{"compound": "hydroxylated m-HfO2(-111) slab with 2.3 singly coordinated and 2.3 bridge-bonded OH groups per nm² of surface", "system": "C atom (in C8H20HfN2; bonded to 3 H and C; one of 4 alike) of the adsorbed product of the step O-H* + O-Hf(NEt2)3* → (O)2Hf(NEt2)2* + HNEt2 (earlier: Hf(NEt2)4 binds at O-H and loses NEt2 as HNEt2), at a coverage of 0.76/nm²", "method": "PBEsol ΔSCF on r2SCAN+rVV10 geometries", "remark": "not checked against measurements; the product may have lower forms", "core-level C 1s binding-energy shift (relative to C bonded to 3 H and C in gaseous Hf(NEt2)4) [eV]": -0.18}
{"compound": "GaN(0001) at an Cl coverage of 3/4 relative to the outermost Ga atoms", "system": "one impact of a neutral 15 eV Ar atom, incidence: normal, impact parameters: 1.42 Å (Cl, 1.8 Å above origin) and 0.16 Å (Ga, 0.1 Å below origin), slab temperature: 0 K, depth origin: topmost host atom, positive downward", "method": "r2SCAN molecular dynamics", "remark": "one trajectory, not a mean", "potential energy gain after 1.3 fs [eV]": -0.02, "potential energy gain after 8.9 fs [eV]": 0.06, "potential energy gain after 16.6 fs [eV]": 0.77, "potential energy gain after 24.7 fs [eV]": 3.38, "potential energy gain after 30.3 fs [eV]": 4.94, "potential energy gain after 34.4 fs [eV]": 4.98}
{"compound": "o-Hf0.5Zr0.5O2 layer with a TiN(111) electrode on each side", "system": "O atom (bonded to 1 Zr at 2.02 Å and 3 Ti at 2.07 to 2.12 Å; 2.9 Å from the defect's centre; 1.1 Å outside the electrode's outer plane that the polarization points towards) at Cl on O's site (1.6 Å into the orthorhombic Hf0.5Zr0.5O2 from the electrode's outer plane that the polarization points towards) in a stack", "method": "r2SCAN ΔSCF", "remark": "atoms' shifts narrowly missed their lab check; one small model of the interface; includes a wider rearrangement of the stack; atoms move off their sites; the stack's own moments are left out; the shift's zero is unsure by a few tenths of an eV", "chemical shift of the O 1s line relative to its mean in defect-free orthorhombic Hf0.5Zr0.5O2 3 to 5.5 Å from the metal [eV]": -0.25}
{"compound": "a-SiO_x with x = 1.5 (simulation cell: Si44O66)", "system": "reaction Si-O + NH3 → Si-NH2 + H-O of one molecule with one Si-O bond, one site picked for a low-lying product, d(Si–O) = 1.63 Å, ∠Si–O–Si = 153°, attacked Si bound to 4 O, leaving O to 2 Si", "method": "transition-state theory on r2SCAN+rVV10", "remark": "not checked against measurements; the glass is a bond-switching model; no tunnelling or back reaction", "common logarithm of the preexponential factor A in s⁻¹ (T = 25 °C, zero-point contribution included)": 12.9, "log10(k/s⁻¹) at 400 °C, with the molecule already next to the bond": 3.4, "reaction rate per bond at 400 °C in equilibrium with a gas reservoir at 1 bar (log10 of the value in s⁻¹)": -1.6, "common logarithm of the preexponential factor A in s⁻¹ (T = 400 °C, zero-point contribution included)": 12.4, "log10(k/s⁻¹) at 900 °C, with the molecule already next to the bond": 7.0, "reaction rate per bond at 900 °C in equilibrium with a gas reservoir at 1 bar (log10 of the value in s⁻¹)": 1.3}
{"compound": "the aqueous cleavage of the In-O bond of In(OH)2(H2O)-OZn(OH)(H2O)2 (a cluster model of an oxide of In, Ga, Zn or Sn, such as IGZO or ITO) by HF", "system": "3 further explicit waters, etchant at 1 mol/L, a path on which the metal first binds the new group", "method": "ωB97M-V/C-PCM//B3LYP-D4", "remark": "this method missed its lab check; includes the metal's uptake of water; the metal may hold too few waters; forms with a further bridge, which can be much lower, were left out", "ΔGRC relative to isolated reactants (T = 25 °C) [kJ/mol]": -54.3, "free energy of the In–F bond-forming transition state TS1 relative to the isolated reactants at 25 °C [kJ/mol]": -30.7, "intermediate free energy referenced to the free reactants (bond not yet broken, entering group other than water bonded to the metal, 25 °C) [kJ/mol]": -56.0, "Gibbs free energy change ΔG on going from the separated reactants to the second TS (In–O scission) at 25 °C [kJ/mol]": -29.2, "Gibbs free energy of the product complex relative to the separated reactants at 25 °C [kJ/mol]": -44.6}
{"compound": "layered hexagonal (held flat) Al0.75Sc0.25N with P on 4.17% of the anion sites", "system": "stress-free, one quasi-random Al36Sc12P2N46 cell", "method": "r2SCAN", "remark": "not checked against measurements", "relative energy with respect to the wurtzite phase [meV per formula unit]": 196.9}
{"compound": "amorphous 2:1:1 indium-gallium-zinc oxide", "system": "O atom (bonded to 1 In and 2 Ga; 2.70 Å from the defect) at an O vacancy holding one H (charge +1; as H on metal; the missing O was bonded to 3 In; nearest metals In at 1.9 Å, In at 2.1 Å, In at 2.3 Å, In at 3.1 Å and Ga at 3.3 Å)", "method": "r2SCAN", "remark": "such values missed their lab check; a learned potential made the glass", "¹⁷O quadrupole coupling C_Q (eQV_zz/h) [MHz]": 3.22, "ηQ": 0.45}
{"compound": "gaseous acetonitrile (MeCN)", "system": "C atom (bonded to 3 H and C), free molecule", "method": "CCSD(T) with a fixed core hole on r2SCAN+rVV10 geometries", "ΔBE(C 1s) vs. gas-phase CH4 (reference C bonded to 4 H) [eV]": 1.89}